When the H3PO4-assisted Si-O hydrolysis step in aqueous etching of SiO2 (modeled by the Si(OH)F2-OSi(OH)3 cluster) (explicit solvation by 3 further H2O, 1 mol dm⁻³ etchant, by an associative mechanism) is calculated with r²SCAN-D4/SMD//B3LYP-D4 (remark: this method missed its lab check), the G_rel of the 4th TS (Si–O bond-breaking step, 25 °C, separated reactants as reference) is 45.5 kJ/mol and the free energy of the product complex with respect to the isolated reactants at 25 °C is 9.0 kJ/mol. When Au on Si's site next to Te on Si's site in diamond cubic Si (space group Fd-3m) (net spin 2 μB at charge +1 and 1 μB at charge 0) is calculated with HSE06 hybrid DFT (remark: the spin is unsure; such values missed their lab check), the PL FWHM (0 K, electron capture, initial charge +1) is 0.11 eV and the emission FWHM at 0 K for hole capture in charge state 0 is 0.11 eV. When a Cl atom (in Cl5Si2; bonded to Si; Cl-Si 2.07 Å) of reacted Si2Cl6 (split into Cl5Si2 (on Cu) and Cl (on Cu)) on bare Cu(111) surface (at a coverage of 1.14/nm²) is calculated with RPBE ΔSCF on r²SCAN+rVV10 geometries (remark: its lab check passed, but had no case like this; other products may be lower), the binding energy Eb of the chlorine 2p3/2 level with respect to the Fermi energy after calibration to one experimental line is 199.61 eV. When the reaction [C4H7O2]* + HfCp(NMe2)3 → NMe2* + [C4H7O2]Hf(C5H5)(NMe2)2* (HfCp(NMe2)3 = (cyclopentadienyl)tris(dimethylamido)hafnium) at a full inhibitor layer of butanoic acid (bound by nPrCOOH + OH* → C4H7O2* + H2O; 5.0 per nm²), less one molecule per cell, on amorphous HfO2 with 6.7 OH/nm² (1.19 nm² supercell) is calculated with HSE06-D3(BJ)//r²SCAN+rVV10 (remark: not checked against measurements; from a constrained structure, not a true saddle; one patch of a glass that a learned potential made), the TS energy relative to separated reactants is 3.30 eV and the Ea from the adsorbed state is 4.27 eV.